Simulation summary

Q: What does r2SCAN+rVV10 give for the reaction GeH3(g) + H* → GeH4(g) (abstraction by a radical) at a surface Ge atom on hydrogen-passivated germanium (111) surface (1.25 nm² slab cell)?
A: The transition-state interatomic distance of the Ge–H bond made in the reaction is 2.27 angstrom, the d(Ge–H) at the TS (bond cleaved) is 1.59 angstrom and the lower bound on the imaginary frequency of the transition state is 568 cm⁻¹.